DFT results

With SCAN, we obtain for tetragonal BaCaPb2Sn4O12 (P4/mmm, No. 123) (remark: doubtful: it includes the strain energy of another functional's geometry) an energy of mixing from BaPbSn2O6 and CaPbSn2O6 in the P4/mmm structure of 3.761 meV/atom.